Simulation summary

NbTaC₂ in P4/mmm
functional: PBE
density of states N(E) averaged over approximately EF ± 0.4 eV: 0.348 states/eV per atom